When the aqueous cleavage of the Si-N bond of Si(OSiH3)2(NH2)-NHSiH3 (a cluster model of silicon oxynitride) by H3PO4 (3 further explicit waters, etchant at 1 mol/L, associative path) is calculated with ωB97M-V/C-PCM//B3LYP-D4 (remark: this method missed its lab check), the ΔG(separated reactants → product complex) at 25 °C is -23.0 kJ/mol. We ran ωB97M-V/C-PCM//B3LYP-D4 on aqueous Si-O bond rupture in the Si(NH2)3-OSiH3 cluster model of Si oxynitride with HF2⁻ as the etching species (microsolvated by 3 extra waters, 1 mol/L etchant, associative route) (remark: this method missed its lab check) and found that its ΔG(separated reactants → product complex) at 25 °C is 4.2 kJ/mol.